Calculated properties

## Co₃C₂ [No. 12]
r²SCAN results
density: 6.73 g/cm³
energy above competing phases: 79 meV/atom
cohesive energy: 5.80 eV/atom
states at Fermi level: 0.46 per eV per atom

## Ru₃VGe₂ [No. 129]
r²SCAN results
density: 10.25 g/cm³
energy above competing phases: 39 meV/atom
cohesive energy: 5.55 eV/atom
states at Fermi level: 0.24 per eV per atom

## Nb₂SrO₅ [No. 119]
r²SCAN results
density: 5.89 g/cm³
energy above competing phases: 44 meV/atom
cohesive energy: 6.59 eV/atom
states at Fermi level: 0.16 per eV per atom

## Fe₂B₃ [No. 63]
r²SCAN results
density: 6.11 g/cm³
energy above competing phases: 110 meV/atom
cohesive energy: 5.68 eV/atom
states at Fermi level: 0.36 per eV per atom

## FeAl3N4 [P3m1]
r²SCAN results
density: 3.76 g/cm³
energy above competing phases: 34 meV/atom
cohesive energy: 5.55 eV/atom

## V₃FeS₄Cl₄ [No. 9]
r2SCAN+rVV10 results
density: 3.35 g/cm³
energy above competing phases: 37 meV/atom
cohesive energy: 4.39 eV/atom

## SbB3O6 [C2], no spin
r2SCAN+rVV10 results
density: 3.89 g/cm³
cohesive energy: 6.20 eV/atom

## W2As3 [C2/m], no spin
r2SCAN+rVV10 results
density: 11.21 g/cm³
cohesive energy: 5.25 eV/atom
states at Fermi level: 0.201 per eV per atom